Computed values

r2SCAN ΔSCF on HSE06+D3(BJ) geometries predicts that a Mo atom (bonded to 5 S at 2.38 to 2.40 Å and 1 Cl at 2.47 Å; bonded to the added Cl; 3.1 Å into the monolayer MoS2 from the interface) at Cl on S's site with added H (charge +1; spin moment 1 μB; 0.6 Å into the monolayer MoS2 from the interface) in a stack of single-layer MoS2 with an amorphous HfO2 overlayer (remark: atoms' shifts narrowly missed their lab check; one small model of the interface; the mean of any spin-split line) has a core-level Mo 3d binding-energy shift (relative to the same atom without the defect) of 0.09 eV. PBEsol ΔSCF on r2SCAN geometries gives Mo-site Nb complexed with S-site O (Nb(Mo)–O(S)) in molybdenite (molybdenum disulfide) [P63/mmc] (2H polytype, at the measured lattice, charge -1, atom: Mo with 1 O at 2.07 Å and 5 S at 2.39 to 2.41 Å, 2.1 Å from the defect) (remark: such values missed their lab check, which had only other elements) a core-level Mo 3d binding-energy shift (relative to the perfect crystal) of -0.25 eV.